compound  functional  remark  result
Ge7Sn covered by a-AlTaO4  dielectric-dependent PBE0  a learned potential made the glass; this method failed its lab check  calculated insulator gap 6.361 eV
tetragonal AlInAs2(112) [zincblende (110)] on top of K2NiF4-type Ba2ZrS4(001)  r²SCAN+rVV10  -  work of separation 0.52 J/m²; shortest distance across 2.26 Å; interface dipole 1.36 eV
monoclinic LuNbO4(010) on top of cubic Xe(111)  r²SCAN+rVV10  -  work of separation 0.19 J/m²; shortest distance across 3.54 Å; interface dipole 0.16 eV
interface between Ni(111) and bixbyite-structured Sc2O3(110)  r²SCAN+rVV10 with HSE06 band edges  -  electron barrier 2.37 eV
tetragonal TaO2(100) on top of hexagonal Pm(0001)  r²SCAN+rVV10  -  work of separation 2.36 J/m²; shortest distance across 2.27 Å; contact potential 1.09 eV
junction between AlAs0.5Sb0.5 and In0.125Al0.875As0.5Sb0.5 (substrate: AlAs0.5Sb0.5(001))  HSE06 with spin–orbit coupling  -  electron barrier from the first layer into the second 0.087 eV; hole barrier from the first layer into the second -0.092 eV; calculated first layer's gap 1.565 eV; calculated second layer's gap 1.560 eV
monoclinic MoO2(10-1) on top of monoclinic HfSe3(001)  r²SCAN+rVV10  this method failed a lab check: work of separation  work of separation 0.25 J/m²
SiO2(110) (I-42d) on top of tetragonal TlAlF4(001)  r²SCAN+rVV10  -  work of separation 1.15 J/m²; shortest distance across 1.70 Å; interface dipole 3.30 eV
monolayer WSe2 covered by a-YO1.09N0.27  dielectric-dependent PBE0  a learned potential made the glass; this method failed its lab check  calculated insulator gap 3.799 eV
tetragonal ZnGeAs2(110) grown on tetragonal CuGaSe2(110)  r²SCAN+rVV10 with dielectric-dependent hybrid r²SCAN band edges  not checked against measurements  valence offset (film less substrate) 0.35 eV; conduction offset (film less substrate) 0.01 eV
hexagonal Pr(0001) on top of tetragonal CdZnTe2(100) [zincblende (110)]  r²SCAN+rVV10  this method failed a lab check: work of separation  work of separation 1.58 J/m²
Ti3Pt5/AlN(000-1) interface  r²SCAN with HSE06 band edges  this method failed its lab check  electron barrier 2.58 eV; hole barrier 3.03 eV
Zn0.4375Mg0.5625S0.25Se0.75/Ge on Ge(110)  HSE06 with spin–orbit coupling  this method failed a lab check: barrier for electrons  electron barrier from the first layer into the second -0.225 eV
I-42d CuInSe2(101) on I-42d ZnSnP2(101), fit 2  r²SCAN+rVV10 with HSE06 band edges  this method missed its lab check  valence offset (film less substrate) -0.34 eV; conduction offset (film less substrate) -1.31 eV
junction between Zn0.9375Mg0.0625S0.25Se0.625Te0.125 and Hg0.25Zn0.75S (substrate: ZnSe(001))  HSE06 with spin–orbit coupling  -  electron barrier from the first layer into the second -0.457 eV; hole barrier from the first layer into the second 0.403 eV; calculated first layer's gap 2.206 eV; calculated second layer's gap 2.152 eV
Fm-3m Th(110) on F-43m LuNiSb(110)  r²SCAN+rVV10 with HSE06 band edges  this method failed a lab check: a barrier's change between two metals on one substrate  electron barrier 0.22 eV; hole barrier 0.13 eV